| compound | space group | system | method | remark | result |
|---|---|---|---|---|---|
| silver tetracyanoborate | #215 | - | LDA | - | theoretical largest spacing between adjacent energy levels near the Fermi level 4.315 eV; theoretical energy of the lowest unoccupied state relative to the highest occupied state 4.315 eV |
| Ag2In2SiS6 | #9 | Sb_Si center, 1/4 substitution | r2SCAN | - | a-axis length 12.32 Å; b 7.253 Å; lattice parameter c 12.30 Å; average bond length at the dopant site (4 nearest neighbors) 2.441 Å; ΔV_atom/V_atom 2.018 % |
| Cd4Zr3ScBi4 | #121 | - | PBEsol | - | atomic volume 24 Å3/atom |
| K2Cd2F2BrCl3 | #6 | - | SevenNet-0+D3(BJ) (machine-learned potential) | - | Debye temperature Θ_D from the average sound velocity 114.2 K |
| ordered AlP0.4As0.4Sb0.2 | #160 | (11-20) surface plane, 8.0 Å slab | TASK | - | electron affinity (EA) 3.8 eV |
| rock-salt SrO | Fm-3m | Hf substituting for Sr, 1 in 16 | rev-vdW-DF2 | doubtful: the moment doesn't fit the electron count, so bands are partly filled on this k-mesh | cell spin magnetic moment 0.517 μB; largest atomic spin magnetic moment 0.023 μB |
| Mg2MoPd9 | #123 | V_Mo⁰ center, pure-element reservoirs, 48-atom supercell | HSE06 | doubtful: it includes the strain energy of another functional's geometry | energy of formation 1.3 eV |
| SrRh6Ge3Si | #187 | Sb_Si center, 1/6 substitution | PBEsol | - | N(E) within ~0.4 eV of E_F 0.410 states/eV per atom |
| Ti4AgAl5 | P4/mmm | neutral Al vacancy (site 1 of 3), 40-atom cell, from the pure elements | PET-OMAD-S (machine-learned potential) | - | energy of formation 2.9 eV |
| ordered Sc0.6In0.2Ga0.2N | #44 | - | HSE06 | - | a-axis length 3.156 Å; b 4.510 Å; lattice parameter c 15.73 Å; density 5.776 g/cc; nearest-neighbor distance averaged over all atoms 2.198 Å; min. internuclear distance 2.136 Å |
| Ba2SrIn2As3P | Cm | - | r2SCAN | - | formation energy -1.0 eV per atom |
| ZrVO4 | #13 | Va_Zr⁰ center, 24-atom host supercell | vdW-DF-cx | - | cell spin magnetic moment 0.000 μB; largest atomic spin magnetic moment 0.000 μB |